First-principles data

formula; theory; remark; result
hexagonal YCu5 (0001) on a hexagonal Nb2GaC (0001) substrate; r2SCAN+rVV10; -; "interface separation energy 4.08 J m⁻²; shortest nearest-neighbor distance across the interface 2.52 Å; work function difference (YCu5 minus Nb2GaC) -0.0436 eV"
hexagonal Zr5Si3 (0001) on a fcc Cu (100) substrate; r2SCAN+rVV10; -; "interface separation energy 3.51 J m⁻²; shortest nearest-neighbor distance across the interface 2.29 Å; work function difference (Zr5Si3 minus Cu) -1.76 eV"
hexagonal C (0001) on a hexagonal WSe2 (0001) substrate; r2SCAN+rVV10; this method failed a lab check: work of separation; interface separation energy 0.358 J m⁻²
β′-NbRu (101) on a cubic TiN (100) substrate; r2SCAN+rVV10; -; "interface separation energy 3.18 J m⁻²; shortest nearest-neighbor distance across the interface 2.17 Å; work function difference (NbRu minus TiN) 1.63 eV"
fcc Pt (100) on a fcc Ac (100) substrate; r2SCAN+rVV10; -; "interface separation energy 4.48 J m⁻²; shortest nearest-neighbor distance across the interface 2.97 Å; work function difference (Pt minus Ac) 3.12 eV"
hexagonal NbSe2 (0001) on an InSe (0001) (P-6m2) substrate; r2SCAN+rVV10; this method failed a lab check: work of separation; interface separation energy 0.274 J m⁻²
tetragonal Zn3P2 (101) on a β-YSF (0001) substrate; r2SCAN+rVV10; -; "interface separation energy 0.663 J m⁻²; shortest nearest-neighbor distance across the interface 1.97 Å; interfacial dipole energy -0.743 eV"
orthorhombic Ti3B4 (001) on a hexagonal WC (10-10) substrate; r2SCAN+rVV10; -; "interface separation energy 4.22 J m⁻²; shortest nearest-neighbor distance across the interface 1.72 Å; work function difference (Ti3B4 minus WC) -1.77 eV"